First-principles data

Crystal, Space group, System, Method, Remark, Result, experiment
Fe7Co, I4/mmm, -, PBEsol, -, polycrystalline shear wave velocity 3.426 km s⁻¹; Debye temperature from elastic constants 512.5 K, -
C34H20F4O2, P-1, P = 3 GPa, HSE06+D3(BJ), -, calculated electronic band gap 1.56 eV, -
Ca4Bi2O, I4/mmm, "+4.5% biaxial strain in the (100) plane, other dimensions held", GLLB-SC, -, calculated minimum direct energy gap 1.879 eV, -
Ir3Fe3Cu2 intermetallic, Cmmm, -1.2% isotropic strain within the (001) plane, r2SCAN, -, average DOS within approximately ±0.2 eV of the Fermi level 0.686 states/eV per atom; spin polarisation near the Fermi level -10.80 %; maximum local spin moment 3.024 Bohr magnetons, -
HfS5TeZr2, P1, -, r²SCAN+D3(BJ), -, harmonic average of the effective mass of holes over crystal directions 0.470 m_e, -
ordered Ta0.5Nb0.5S4, P422, -, r2SCAN, -, V/N 18.8 A^3/atom, -
Ga3SSe2, P3m1, +1.5% isotropic strain within the (0001) plane, HSE06+D3, -, me* 0.21 m_e, -
W4PdGaS8 (tungsten palladium gallium sulfide), F-43m, -, GFN1-xTB (tight binding), -, bulk modulus B 114 GPa, -
Ag2CuSn intermetallic, P4/mmm, -, HSE06, -, bulk modulus B 84 GPa, -
Ag7Al3 intermetallic, C2/m, -, LDA, doubtful, average DOS within approximately ±0.2 eV of the Fermi level 0.240 states/eV per atom, -
NbV2CrN4, Cmmm, -, PBEsol, -, "theoretical density 6.964 g/cm³; mean NN distance 2.053 Å; lattice parameter a 5.834 Å; b-axis length 8.346 Å; c 2.966 Å; ⟨dNN⟩ (Nb site, 6-fold coordination) 2.142 Å", -
Ba2SrSn2O7 (barium strontium tin oxide), I4/mmm, -, HSE06, -, calculated electronic band gap 3.77 eV, -
cubic Laves phase Al2Er, -, +2.4% isotropic strain within the (001) plane, PBEsol, "doubtful: the run may have ended in a false, metastable or unconverged electronic or spin state", average DOS within approximately ±0.2 eV of the Fermi level 5.532 states/eV per atom; spin polarisation near the Fermi level -90.79 %; maximum local spin moment 2.406 Bohr magnetons; elastic strain energy 100.8 meV/atom; average in-plane stress (tensile positive) 3.720 GPa, "unstrained Al2Er (C15, Fd-3m): ordered moment = 8.3 μB (for Er, neutron diffraction)"
LuBiO4 (lutetium bismuth oxide), P21/c, uniaxial strain ∥ [001]: +0.5%, HSE06, -, calculated minimum direct energy gap 2.420 eV, -
Co4Pd3Ni3 intermetallic, P3m1, -, HSE06, -, magnetization M 1.12 Bohr magnetons per atom, -
Pt2Al intermetallic, Pnma, +1.5% isotropic strain within the (100) plane, r2SCAN, -, lattice parameter a 5.337 Å; b-axis length 4.137 Å; c 8.060 Å; theoretical density 15.57 g/cm³; mean NN distance 2.546 Å; distance from aluminum to the closest atom in its first coordination shell 2.546 Å, -